Computed values

Task: estimate the AM05 result for CInMn3 in Pm-3m, #221 (AFM, alternating (111) planes).
Answer: calculated E_g 0.00 eV

Q: What does GW (G₀W₀@PBE) give for α-cesium lead triiodide in Pm-3m, #221?
A: The calculated smallest valence-to-conduction band gap at the same k-point is 2.073 eV.

Q: What does PBE give for fluorite-type nickel disilicide (P = 8 GPa)?
A: The a-axis lattice constant is 5.356 Å, the density is 4.967 g/cm³, the mean nearest-neighbour (NN) spacing is 2.319 Å, the shortest Ni–neighbor distance in the first coordination shell is 2.319 Å, the longest Ni–X distance (X = first-shell neighbor) is 2.319 Å and the change in cell volume is -4.736 %.
Experimentally, NiSi2 (cubic, Fm-3m) at ambient pressure has a = 5.406 Å and a density of 4.803 g/cm³.

Task: estimate the r2SCAN result for AgCrTe2 in R3m.
Answer: magnetic moment per atom 0.75 Bohr magnetons per atom